First-principles data

* hexagonal La2O3 [P-3m1], +2.4% shear, axes [0001] and [1-100]: DFT-PBEsol (remark: doubtful) electron band mass 1.28 m_0
* CaPb2Hf3O9 [Cmmm]: DFT-PBEsol electron band mass 0.56 m_0